Computed values

According to HSE06, Mn substituting for Ga (site 1 of 2) in monoclinic Ga2S3 (space group Cc) (1 in 24) has a calculated maximum bandgap in the neighbourhood of the Fermi energy of 1.913 eV, a net magnetic moment of the simulation cell (spin only) of 4 μ_B and a maximum local spin moment of 4.380 μ_B. Experiment gives undoped Ga2S3 (Cc) a band gap of 3.2 eV.

According to r²SCAN, substitutional N on the O site (next to 2 Nb) in Nb₂Ba₃NaO₉ (space group P3̄m1, No. 164) (1 in 18) has a lattice parameter along the a axis of 5.920 angstrom, a c of 7.284 angstrom, an average distance from the dopant site to its 2 nearest neighbors of 2.211 angstrom and a change in cell volume per atom of 1.068 %.